Q: What does r2SCAN+rVV10 give for I-adsorbed Ir(100) (θ = 3.4 I/nm², initially adsorbate-free surface) (surface unit cell of 1.18 nm²) (remark: from a provisional projection)?
A: The average back-bond ICOHP to Ir before surface modification (bonds that stay intact, surface Ir that receives 1 added I) is -1.62 eV and the average back-bond ICOHP to Ir after surface modification (unbroken bonds, surface Ir with 1 added I) is -1.56 eV.